DFT results

OFR2 predicts that the (110) surface of Sr2AgZn (P4/mmm) (10.9 Å film) (remark: doubtful: it includes the strain energy of another functional's geometry) has a surface formation energy of 0.6 J/m².

EAM (force field) gives the Ag8Cu(001) surface (C2/m) (10.7 Å film) a surface formation energy of 1.0 J/m².